Calculated properties

r2SCAN+rVV10 gives Hg2PdAu2F18 [P-3] a ΔHf of -1.3 eV/atom.
DFT (r2SCAN) gives NaPb8Sn18Te27 [Fm-3m] a net magnetization of 0.0 μB/atom.
the study of a defect in DD-RSH-CAM (with r2SCAN+rVV10's lattice and size correction) predicts that interstitial H in CdP8N14 [Cmce] has a H⁺ interstitial formation energy for EF at the top of the valence band (DD-RSH-CAM, chemical potential set by H2 gas) of -1.73 eV.
r2SCAN+rVV10 predicts that Ta5Se2 [I4/mmm] has a ΔHf of -0.5 eV/atom.
DFT (r2SCAN) gives Ba2ZnN2 [I4/mmm] a density of 5.43 g/cm^3, an energy relative to competing phases of -55 meV per atom and an E_coh per atom of 3.64 eV/atom.
DFT (r2SCAN) predicts that HgSc2Se4 [Fd-3m] has a calculated Eg^dir of 0.09 eV.
DFT (r2SCAN) gives TaNbO5 [I4_1md] a density of 6.08 g/cm^3, an energy relative to competing phases of 11 meV per atom and an E_coh per atom of 7.06 eV/atom.
DFT (r2SCAN) gives V13S27 [P-1] a density of 3.29 g/cm^3, an energy relative to competing phases of 33 meV per atom, an E_coh per atom of 4.50 eV/atom and a D(EF) of 0.14 per eV per atom.
r2SCANh gives Sr24MnNbW6N32 [Cm] a calculated Eg (with SOC) of 1.70 eV, a density of 5.14 g/cm^3 and an energy relative to competing phases of 75 meV per atom.
hybrid DFT (HSE06) gives HgCd2ZnO4 [Pc] a calculated VBM–CBM gap of 0.7 eV.
DFT (r2SCAN) predicts that Mo5As4 [I4/m] has a bulk modulus B0 of 162 GPa.
hybrid DFT (HSE06) predicts that RbCu2NbSe2S2 [Ama2] has a mean atomic volume of 26 Å3/atom.
r2SCAN+rVV10 gives Cd31NbTe24Se8 [Cmm2] (remark: the magnetic order is undecided) a net magnetization of 0.0 μB/atom.
PBE0 gives MgAl28O42 [P3] a calculated VBM–CBM gap of 5.2 eV.
DFT (r2SCAN) predicts that the (011) Ca2CO4 surface [Pnma] has a specific surface energy of 0.8 J/m².
DFT (r2SCAN) predicts that K2CeY2Zr2O10 [I4/mmm] has a calculated VBM–CBM gap of 2.3 eV.
hybrid DFT (HSE06) predicts that MgCdAlSi2N5 [I-42d] has a net magnetization of 0.0 μB/atom.
DFT (r2SCAN) gives Ac4Mg7Ge6 [C2/m] a density of 5.82 g/cm^3, an energy relative to competing phases of 7 meV per atom, an E_coh per atom of 3.52 eV/atom and a D(EF) of 0.28 per eV per atom.
r2SCAN+rVV10 predicts that the (101) surface of K3In2AlTe6 [I4/mcm] has a specific surface energy of 0.4 J/m².
hybrid DFT (HSE06) predicts that Cd2ZnO3 [Imm2] has a net magnetization of 0.0 μB/atom.
DFT (r2SCAN) gives NaLiMg2Sb2O8 [I-4] a mean atomic volume of 12 Å3/atom.
DD-r2SCANH with spin-orbit coupling gives ZnBeTe2 [I-42d] an energy by which the lowest direct gap exceeds the band gap with the DD-r2SCANH functional of 0.07 eV.
DFT (r2SCAN) gives Hf3Bi2N2 [P6_3/mmc] a ΔHf of -1.1 eV/atom.
DFT (r2SCAN) predicts that NaCuS2 [C2/m] has a bulk modulus B0 of 38 GPa.